{"compound": "zirconium (Zr)", "space_group": "P6_3/mmc", "system": "substitutional Cu on the Zr site at a prismatic ⟨a⟩ edge dislocation, b = 1/3⟨11-20⟩, ξ ∥ [0001], gliding on (1-100), periodic images of the defect 10.2 Å apart along the line", "method": "PBEsol", "nearest-neighbor distance of Cu in the bulk [Å]": 3.07, "Löwdin partial charge of Cu in bulk material [e]": 0.56}
{"compound": "InP", "space_group": "F-43m", "system": "interstitial Cu at the In core of the 30° Shockley partial, Burgers vector 1/6⟨112⟩, line along ⟨110⟩, glide plane (111), core structure: glide set, with its core atoms paired along the line, one defect per 16.7 Å of line", "method": "r2SCAN", "distance between copper and its closest atom in the bulk, charge +1 [Å]": 2.38, "Löwdin charge of Cu in the bulk, charge state +1 [e]": 0.81}